## wurtzite AlN, beryllium–titanium complex (BeAl–TiAl), charge 0, atom: Ti with 4 N at 1.88 to 1.97 Å, part of the defect
PBEsol ΔSCF on r2SCAN geometries results
remark: such values missed their lab check, which had only other elements
core-level Ti 2p binding-energy shift (relative to Ti on Al's site at charge +1): -0.62 eV